With r²SCAN+rVV10, we obtain for monoclinic BiSnCl$_{5}$ (P2$_{1}$/c) a volume of 26.3 Å³ per atom.